First-principles data

[r2SCAN+D3(BJ)] Al2S2IBr in P1, No. 1: average volume per atom = 28 Å³/atom
[SevenNet-0 (machine-learned potential)] chalcopyrite cadmium germanium arsenide: wavenumber of the lowest-lying optical phonon at the Brillouin zone centre (negative if imaginary) = 35.98 cm^-1
[r²SCAN] MnBeZn2O4 in I-42m, No. 121: wavenumber of the lowest-lying optical phonon at the Brillouin zone centre (negative if imaginary) = 144.7 cm^-1
[HISS+SOC] W2O2I5Br3 in P1, No. 1 (remark: doubtful: it includes the strain energy of another functional's geometry): mixing energy relative to WOBr4 and WOI4 in the I4 structure = 6.227 meV atom⁻¹
[PBEsol+SOC] ScHgZnAl in F-43m, on the lattice of ScAgZnAl (remark: without LO-TO splitting): highest phonon wavenumber at q = 0 (without LO–TO splitting) = 231 cm^-1
[LDA] RhPt3 in Pmmm, No. 47: DOS within ~0.2 eV of EF = 1.762 states/eV per atom
[r2SCAN+D3(BJ)] Ca2Rh3Li in R-3m, No. 166: formation energy from the elements = -0.4 eV/atom
[HSE] La2NiCu in Amm2, No. 38: transverse elastic wave velocity in the polycrystal = 1.205 km/s, Debye characteristic temperature from elastic data = 139.7 K